First-principles data

rutile TiO<sub>2</sub>/GeO<sub>2</sub> (100) superlattice, repeating sequence of 7 then 1 cation planes, unstressed cell by LDA (remark: not checked against measurements) => total energy referenced to 0.875 rutile-phase TiO<sub>2</sub> plus 0.125 rutile-phase GeO<sub>2</sub> 2.2 meV per formula unit